DFT results

hydroxylated (101) face of α-cristobalite SiO<sub>2</sub> with 4.9 OH nm⁻² present as single silanols, band of the bend of OH bonded to Si (2 modes per cell) at the reacting site after the step O-MoCl4* + SiH4 → O-MoHCl3* + SiH3Cl (earlier: MoCl5 binds at O-H and loses Cl as HCl), 1.6 nm² cell by rev-vdW-DF2 (remark: not checked against measurements; the product may have lower forms) => infrared intensity (per cell, field normal to the surface) 66 km/mol